DFT results

K$_{2}$TaNbO$_{6}$ in Amm2, neutral oxygen vacancy (site 4 of 5), 30 atoms per supercell; rVV10; calculated largest energy gap near the Fermi level 2.103 eV; calculated highest occupied to lowest unoccupied eigenvalue gap 0.000 eV; vs experimental value: undoped KTa0.5Nb0.5O3 (alloy): band gap 3.6 eV
CuAu-type CuInSe$_{2}$, neutral native selenium interstitial, 32-atom cell, chemical potentials of the pure elements; MACE-MPA-0 (machine-learned potential); formation energy E$_{f}$ 1.32 eV
Hf$_{3}$Zr$_{2}$S$_{9}$Se in Cm; rVV10; lattice constant a 31.98 angstrom; lattice constant b 3.695 angstrom; lattice parameter c 5.893 angstrom
ScGaAl$_{2}$O$_{6}$ in R3, germanium incorporated on the aluminum sublattice (site 2 of 2), 1 of 8 replaced; DFT (LDA); net spin magnetisation per cell 0.971 Bohr magnetons; max. atomic spin moment m$_{s}$ 0.506 Bohr magnetons
Cd3F2BrCl3 in Fmm2; SevenNet-0 (machine-learned potential); formation energy -1.35 eV/atom
PtSeTe in P3m1; rev-vdW-DF2; N(E) within ~0.2 eV of E$_{F}$ 0.359 states/eV per atom
RuPd$_{4}$AlI$_{2}$ in I4/mmm, isolated sheet, 2 monolayers; DFT (LDA); N(E) within ~0.2 eV of E$_{F}$ 0.900 states/eV per atom
CuPt-ordered In$_{0.5}$Al$_{0.5}$P, neutral hydrogen interstitial defect, 28-atom cell, chemical potentials of the pure elements; r²SCAN+D3(BJ) (remark: doubtful: it includes the strain energy of another functional's geometry); formation energy E$_{f}$ 2.03 eV
GeSb2Se4 in R3m, sheet, 1 layer; DFT (r2SCAN) (remark: doubtful); VBM depth below vacuum 5.81 eV
sinoite (Si$_{2}$N$_{2}$O), neutral silicon vacancy, 30-atom cell, chemical potentials of the pure elements; DFT (r2SCAN); formation energy E$_{f}$ 13.05 eV
AlGa$_{2}$B$_{3}$N$_{3}$P$_{3}$ in P31m; MACE-MPA-0 (machine-learned potential); mean atomic volume 12.1 A^3/atom
InBN$_{2}$ in Cm; DFT (PBEsol); lattice constant a 6.513 angstrom; lattice constant b 2.791 angstrom; lattice parameter c 5.331 angstrom; ρ$_{calc}$ 5.506 g/cm³; mean nearest-neighbour distance 1.646 angstrom; mean In–neighbor distance (4 nearest neighbors) 2.116 angstrom